MgPdF₆ in R3̄, rhombohedral, (101̄0) facet, 4.3 Å thick film by HSE06 → calculated minimum vertical band gap 1.398 eV
Ta₂CN in P3̄m1, trigonal, P_{N}, 1 out of 8 by PBEsol → N(E) within ~0.4 eV of EF 0.422 states/eV per atom
In₂GaAlSe₆ in C2/c, monoclinic, (001) facet, 5.3 Å thick film by HISS → calculated minimum vertical band gap 2.826 eV
CaAgAuSiS₄ in C2, monoclinic by r2SCAN → absorption edge at α = 10 μm⁻¹ 3.072 eV, R at 589 nm 21.23 %, real part of the complex refractive index at 589 nm 2.709, extinction coefficient κ (λ = 589 nm) 0.028, real part of the complex refractive index at 193 nm 2.229, extinction coefficient κ (λ = 193 nm) 1.658
TmVO₄ in I4₁/amd, tetragonal by HISS → max. atomic spin moment ms 1.979 μ_B
Cr3Si-type Mo₃Pt, Ni_{Pt}, 1 out of 8 by SCAN+rVV10 → N(E) within ~0.4 eV of EF 0.986 states/eV per atom
MgPdAu6 in I4/mmm, (100) surface, 4.0 Å film by HSE06 → N(E) within ~0.2 eV of EF 0.390 states/eV per atom
α′-Ag₃In in Pm3̄m, cubic, vanadium at the Ag position, 1 out of 24 by HSE06 → N(E) within ~0.4 eV of EF 0.309 states/eV per atom, spin polarization around the Fermi energy 4.76 %, total spin magnetic moment of the cell 2.967 μ_B, max. atomic spin moment ms 3.011 μ_B